Computed values

* MoTa2O8 (space group Cmm2): SCAN (remark: doubtful) mean electron mass 3.22 m_e
* EuBa2Sb2 (space group P-3m1): PBEsol largest spin moment on one atom 6.650 μB
* PtZnAg8La10 (space group I4/mmm): r2SCAN+SOC density of states within about 0.4 eV of the Fermi level 0.913 states/eV per atom
* Be2F3I (space group Cm), +0.5% uniaxial strain along [010]: PET-OMAD-S+D3(BJ) (machine-learned potential) energy relative to the unstrained cell 0.138 meV/atom, uniaxial stress, positive in tension 0.495 GPa
* NaAgI6 (space group P-1), +0.75% biaxial strain in the (001) plane: HSE06 lattice constant a 4.773 Å, lattice constant b 7.739 Å, lattice constant c 10.33 Å, density 3.952 g/cm³, mean distance to the nearest neighbour 2.765 Å, shortest distance from I to its first shell of neighbours 2.689 Å
* Ge5Si2 (space group R3m), at 1.5 gigapascals: r2SCAN hole mass (harmonic mean over directions) 0.114 m_e
* AgS2O5 (space group C2/c): HSE06+D3(BJ) calculated band gap 0.00 eV
* SnCd3Si2O8 (space group C2/m): r2SCAN energy of formation -1.91 eV/atom
* Cu6SiGe (space group Pmm2), -2% uniaxial strain along [100]: optB88-vdW calculated band gap 0.00 eV
* ZnCs2Si (space group Cmcm), biaxially strained by -3% in the (001) plane, cell otherwise fixed: PBEsol hole mass (harmonic mean over directions) 0.365 m_e, energy relative to the unstrained cell 8.095 meV/atom, mean in-plane stress, positive in tension -1.310 GPa
* Pt7AuSn (space group Imm2): MACE-MPA-0 (machine-learned potential) shear modulus (Hill average) 37.98 GPa, Young's modulus (Hill average) 107.3 GPa, Poisson's ratio (Hill average) 0.412, longitudinal speed of sound in a polycrystal 3.667 km/s, transverse speed of sound in a polycrystal 1.415 km/s, elastic Debye temperature 188.2 K
* Pt3V (space group Pmmn), in the NbPt3 lattice: HSEsol density of states within about 0.2 eV of the Fermi level 0.473 states/eV per atom
* NpH3 (space group P-3m1), +3.6% biaxial strain in the (0001) plane: PBEsol density of states within about 0.4 eV of the Fermi level 1.189 states/eV per atom, mean in-plane stress, positive in tension 6.978 GPa
* PtCoFe (space group Pnma): EAM (force field) (remark: without LO-TO splitting) top optical phonon 296 cm-1
* Ti2NbSn (space group P42/mmc), on the lattice of Ti2VSn: TM density of states within about 0.4 eV of the Fermi level 1.374 states/eV per atom
* Sr5Ge3O8 (space group I4mm): SevenNet-0 (machine-learned potential) lowest optical phonon at the zone centre (negative if imaginary) -178.7 cm⁻¹